Simulation summary

bare monoclinic HfO2(-111), Ta atom (in C8H24N4Ta; bonded to 4 N, and to 2 O of the surface) of the adsorbed product of the step Ta(NMe2)5 → Ta(NMe2)4* + NMe2*, coverage 0.76 per nm² by r²SCAN ΔSCF on r²SCAN+rVV10 geometries (remark: not checked against measurements; the product may have lower forms; less sure for a transition metal in a compound) => initial-state part of the Ta 4f7/2 shift (relative to Ta bonded to 5 N in gaseous Ta(NMe2)5) 2.31 eV
bare, unpassivated (101̄0) GaN, Ta atom (bonded to 5 Cl, and to 2 N of the surface) of intact adsorbed TaCl5, adsorbate coverage of 1.01 per nm² by r²SCAN ΔSCF on r²SCAN+rVV10 geometries (remark: not checked against measurements; partly dissociated, with a bond stretched by over 18%; less sure for a transition metal in a compound) => initial-state term of ΔE_B(Ta 4f7/2) relative to Ta attached to 5 Cl in TaCl₅ gas -0.50 eV